With rev-vdW-DF2//r2SCAN+rVV10, we obtain for the reaction YCl3(CH3CN)* + CH3CN(g) → YCl3(CH3CN)2* at a top Y atom (originally bonded to 5 O) on clean bixbyite Y<sub>2</sub>O<sub>3</sub>(111) (1.94 nm² cell) (remark: not checked against measurements; a state may be metastable) a reaction energy of the ligand's uptake of -0.32 eV.